Calculated properties

r2SCAN shifted to the HSE06 gap run on LaPaV₂O₈ in I4̄, #82 finished: theoretical onset above band gap = 0.05 eV, onset of direct absorption at 10 per μm = 1.60 eV, direct absorption at 589 nm = 16 per μm, efficiency of an ideal solar cell 0.5 μm thick by direct absorption = 28.6 %
r2SCAN+rVV10 shifted to the HSE06 gap run on Na2ZnHf2Se6 in C2/m finished: theoretical onset above band gap = 0.57 eV, onset of direct absorption at 10 per μm = 2.61 eV, direct absorption at 589 nm = 0.00 per μm, efficiency of an ideal solar cell 0.5 μm thick by direct absorption = 11.8 %
r2SCAN+U+rVV10 shifted to the HSE06 gap run on Tl₂VBr₂Cl₄ in C2/m, #12 finished: theoretical onset above band gap = 0.29 eV, onset of direct absorption at 10 per μm = 2.14 eV, direct absorption at 589 nm = 7.9 per μm, efficiency of an ideal solar cell 0.5 μm thick by direct absorption = 21.9 %
r2SCAN+rVV10 shifted to the HSE06 gap run on Ba₄SeS₃ in P2/m, #10 finished: theoretical onset above band gap = 0.28 eV, onset of direct absorption at 10 per μm = 3.67 eV, direct absorption at 589 nm = 0.00 per μm, efficiency of an ideal solar cell 0.5 μm thick by direct absorption = 5.0 %
r2SCAN+rVV10 shifted to the HSE06 gap run on Tl₂ReI₄Cl₂ in C2/m, #12 finished: theoretical onset above band gap = 0.32 eV, onset of direct absorption at 10 per μm = 2.61 eV, direct absorption at 589 nm = 0.21 per μm, efficiency of an ideal solar cell 0.5 μm thick by direct absorption = 15.9 %
r2SCAN+rVV10 shifted to the HSE06 gap run on AuInSe2 in I-42m finished: theoretical onset above band gap = 0.44 eV, onset of direct absorption at 10 per μm = 3.13 eV, direct absorption at 589 nm = 0.00 per μm, efficiency of an ideal solar cell 0.5 μm thick by direct absorption = 6.2 %
r2SCAN shifted to the HSE06 gap run on Ac₂SbH₃ in C2/m, #12 finished: theoretical onset above band gap = 0.16 eV, onset of direct absorption at 10 per μm = 1.77 eV, direct absorption at 589 nm = 20 per μm, efficiency of an ideal solar cell 0.5 μm thick by direct absorption = 27.4 %
r2SCAN+rVV10 shifted to the HSE06 gap run on NaCeBrCl₄ in C2/m, #12 finished: theoretical onset above band gap = 0.17 eV, onset of direct absorption at 10 per μm = 2.92 eV, direct absorption at 589 nm = 0.00 per μm, efficiency of an ideal solar cell 0.5 μm thick by direct absorption = 7.5 %